Simulation summary

an O vacancy with added H near the interface of SiO2 on the polar faces of 4H-SiC (model 3), 0.8 Å into the amorphous SiO2 from interface 1, the Si face, (0001), of 4H-SiC against SiO2 by HSE06 (remark: one site in one model; its depth differs with its charge; this method missed its lab check) => isotropic 29Si hyperfine splitting constant of the atom bearing the most spin density, in the 0 charge state -548.4 MHz